Simulation summary

compound, symmetry, theory, remark, ω_max(Γ) [cm⁻¹]
cubic Cd2C, Fm-3m, AM05, without LO-TO splitting, 164